DFT results

Within DFT-PBEsol, a substitutional S impurity at the N site (site 2 of 2) in magnesium cyanamide in Pnma, orthorhombic (1 out of 16) is found to have a net μ_spin per cell of 1 Bohr magnetons and a largest local magnetic moment (spin contribution) of 0.152 Bohr magnetons.

A substitutional P impurity at the O site (site 2 of 3) in Sr2Sn3O8 in C2/m, monoclinic (1 out of 16) was studied in r2SCAN+rVV10, where its net μ_spin per cell equals 1 Bohr magnetons and its largest local magnetic moment (spin contribution) equals 0.543 Bohr magnetons.

Ag substituting for Cd (site 1 of 3) in Cd3Zn2S4Te in C2 (1 in 9) was studied in DFT-PBEsol (remark: doubtful), where its net μ_spin per cell equals 0.499 Bohr magnetons and its largest local magnetic moment (spin contribution) equals 0.091 Bohr magnetons.

Within MS-PBEl, neutral antisite Sb on the Ga sublattice (site 6 of 7) in Ga7As2Sb5 in Cm, monoclinic (42-atom host supercell) (remark: doubtful) is found to have a net μ_spin per cell of 0.125 Bohr magnetons and a largest local magnetic moment (spin contribution) of 0.019 Bohr magnetons.

Within DFT (LDA), a neutral H vacancy (site 2 of 3) in LiYB4H16 in P-42m (44-atom cell) is found to have a net μ_spin per cell of 1 Bohr magnetons and a largest local magnetic moment (spin contribution) of 0.079 Bohr magnetons.

Within r2SCAN+D3(BJ), a substitutional In impurity at the Hf site in Y2HfO5 in C2/c, monoclinic (1 out of 4) is found to have a net μ_spin per cell of 1 Bohr magnetons and a largest local magnetic moment (spin contribution) of 0.128 Bohr magnetons.

Within DFT (LDA), Ag substituting for Ga in wolframite-type GaTaO4 in P2/c (1 in 4) (remark: doubtful: the moment doesn't fit the electron count, so bands are partly filled on this k-mesh) is found to have a net μ_spin per cell of 1.743 Bohr magnetons and a largest local magnetic moment (spin contribution) of 0.643 Bohr magnetons.

A neutral H interstitial in LaInF6 in Fm-3m (32-atom cell) was studied in DFT-PBEsol, where its net μ_spin per cell equals 1 Bohr magnetons.